First-principles data

With RPBE on rescaled rev-vdW-DF2 geometries, we obtain for Pd in place of one Co atom 0.2 Å below the Al/Co-terminated CoAl(110) surface (remark: the same calculation in rev-vdW-DF2 missed its lab check on pure metals) a reaction energy for substituting Pd for Co, consuming solid Pd and forming ferromagnetic solid Co of -1.17 eV and an energy of the impurity at this site relative to the same kind of site 4.1 Å deep (negative means more stable here) of -0.99 eV.
With HSE06-D3(BJ)//r²SCAN+rVV10 with a ωB97M-V cluster correction, we obtain for the reaction Si-H* + CoCp(CO)2 → Si-Co(CO)2* + CpH (ligand exchange on a hydrogen-ended surface) on H-passivated Si(100)-(2×1), each dimer atom bonded to one H (1.18 nm² slab cell) (remark: not checked against measurements; the saddle covers only part of the step) a forward reaction barrier from the adsorbed state of 1.80 eV, a transition state energy with respect to the isolated reactants of 1.33 eV, a backward barrier from the adsorbed products of 1.79 eV and an overall reaction barrier, maximum energy rise from any state to a subsequent state, including product desorption of 1.80 eV.
With LAK on r²SCAN geometries, we obtain for an O atom (bonded to 2 In and 2 Zn; 2.61 Å from the defect) at interstitial H (charge -1; as a hydroxyl; nearest metals Zn at 2.3 Å, In at 2.5 Å, Zn at 2.5 Å, In at 2.7 Å and In at 3.0 Å) in amorphous In-Ga-Zn-O (In:Ga:Zn = 3:1:1) (remark: such values missed their lab check; a learned potential made the glass; metals trap two of the electrons, and in HSE06 such forms are almost never as stable as charge +1) a ¹⁷O C_Q of 2.73 MHz.
Calculations on the band of the bend of CH bonded to two C and Ru (the 6th highest in wavenumber of 6 such; 5 modes per cell) at the reacting site after the step O-H* + RuCp2 → O-Ru(C5H5)* + CpH on hydroxylated m-HfO$_2$($\bar{1}$11) with 2.3 terminal and 2.3 bridging OH groups per nm² (lateral cell size 1.3 nm²) with DFT (PBEsol) (remark: not checked against measurements; the product may have lower forms) yield a surface-normal component of the infrared intensity per cell of 24 km/mol.
Calculations on a lithium-for-gallium substitution adjacent to a sulfur-for-nitrogen substitution in wurtzite GaN in P6$_3$mc (charge 0, spin 1/2, about Cs symmetry, nucleus: Ga with 4 N at 1.94 to 1.95 Å, 3.52 Å from the atom with the most spin) with HSE06 hybrid DFT (remark: the isotropic part lacks core polarization) yield a ⁶⁹Ga isotropic hyperfine coupling of -9.52 MHz and a dipolar hyperfine coupling T(⁶⁹Ga) (A∥ = A$_{iso}$ + 2T) of 0.46 MHz.
Calculations on an iridium-for-nitrogen substitution in Ta$_2$N in P$\bar{3}$1m (most stable of the symmetry-inequivalent sites) with PBEsol on r²SCAN geometries (remark: not checked against measurements) yield a defect formation energy of dissolved Ir, chemical potentials set by bulk Ir and N$_2$ of 7.50 eV.
Calculations on diffusion of the interstitial H along the coincidence interface of Si-terminated CoSi2(111) with β-Si3N4(0001) (matched at 4:1 surface cells, rotated by 0°, Si3N4 strained by -1.2% and -1.2%) with RPBE (remark: the same calculation in r2SCAN missed its lab check; an idealized interface; depends on the coverage, as the cell is narrow) yield a defect formation energy at the boundary minus that of the same defect in bulk CoSi$_2$ of -1.31 eV.
With RPBE, we obtain for F at the Σ5 (210)[001] symmetric tilt grain boundary in bcc W (one solute atom per 0.90 nm²) (remark: the same calculation in r2SCAN missed its lab check) a segregation energy at the most stable site, relative to a substitutional site in bulk W (negative = favorable segregation) of -3.11 eV.
With harmonic transition-state theory on r²SCAN+rVV10//rev-vdW-DF2, we obtain for the elementary step Zr(CH$_3$O)(CH$_3$)* → Zr(CH$_3$)* + CH$_3$O* on the Al-terminated D0₂₃-ZrAl$_3$(110) slab (remark: the same calculation in rev-vdW-DF2 missed its lab check on barriers) a log₁₀ of the forward rate constant k$_f$ (s⁻¹) at 200 °C of -1.1, a log₁₀ of the forward rate constant k$_f$ (s⁻¹) at 300 °C of 1.1, a log₁₀ of the forward rate constant k$_f$ (s⁻¹) at 400 °C of 2.7 and a log10 of the reverse rate constant in s⁻¹ at 300 °C, per site at unit coverages of 3.3.
Calculations on Ti on Si's site next to interstitial H in β-Si3N4 in P63/m (net spin 0 μB at charge +1 and 1 μB at charge 0, in a metastable form at charge 0) with HISS yield a mass-weighted displacement ΔQ between charge states +1 and 0 of 1.06 amu^½ Å and a largest single-atom relaxation between charge states +1 and 0 of 0.11 Å.
Calculations on a gallium-for-aluminum substitution adjacent to an aluminum-site vacancy in alpha-Al$_2$O$_3$ in R$\bar{3}$c (charge -2, spin 1/2, about C1 symmetry, nucleus: Al with 6 O at 1.90 to 1.94 Å, part of the defect, 3.79 Å from the atom with the most spin) with HSE06 hybrid DFT (remark: the isotropic part lacks core polarization) yield an aluminum-27 A-tensor principal value closest to zero of 0.36 MHz, an intermediate-magnitude principal value of the ²⁷Al hyperfine tensor of -0.65 MHz and a largest-magnitude principal value of the ²⁷Al hyperfine tensor of -0.66 MHz.
Calculations on an In atom (bonded to 6 O; 3.41 Å from the defect) at interstitial H (charge +1; as a hydroxyl; nearest metals In at 2.6 Å, In at 2.6 Å, In at 3.0 Å, In at 3.4 Å and In at 3.4 Å) in indium gallium oxide (amorphous, 1 In per 1 Ga) with HSE06 on r²SCAN geometries (remark: such values missed their lab check, which had only other elements; a learned potential made the glass) yield a ¹¹⁵In NMR quadrupolar coupling parameter C_Q of 251 MHz.
With r²SCAN+rVV10 on rev-vdW-DF2 geometries, we obtain for an ordered monolayer of the alcohol C4H10O (R-OH → RO* + ½ H2, R = butyl) on clean Cu(100) (remark: this kind of calculation missed its lab check) a SAM packing density with the lowest energy per adsorbate (3.94 vs 4.51 vs 5.26) of 5.26 molecules/nm².
Calculations on a sulfur-for-nitrogen substitution adjacent to a scandium-for-aluminum substitution in w-AlN (spin-1/2 center with charge 0, near-Cs symmetry) with DD-PBE0 on HSE06 geometries yield a summed spin population Σρ(Al) of 0.23 electrons, a summed spin population Σρ(N) of 0.16 electrons, a summed spin population Σρ(S) of 0.08 electrons and a summed spin population Σρ(Sc) of 0.53 electrons.
Calculations on an O atom (bonded to 1 In and 2 Ga; to 2 In and 2 Ga without the defect; 2.75 Å from the defect) at an O vacancy holding one H (charge +1; as H on metal; the missing O was bonded to 2 In and 2 Ga; nearest metals In at 2.1 Å, Ga at 2.2 Å, Ga at 2.4 Å, In at 2.5 Å and Zn at 2.9 Å) in amorphous In-Ga-Zn-O (In:Ga:Zn = 2:3:1) with HSE06 on r²SCAN geometries (remark: such values missed their lab check; a learned potential made the glass) yield a ¹⁷O C_Q of -4.11 MHz.
Calculations on zinc blende Al$_{0.75}$Sc$_{0.25}$N co-doped with 2.08% Mg and 2.08% Si on the cation sites (fully relaxed, single Al$_{34}$Sc$_{12}$SiMgN$_{48}$ SQS) with r²SCAN+rVV10 (remark: not checked against measurements) yield a unit-cell parameter a of 4.492 Å.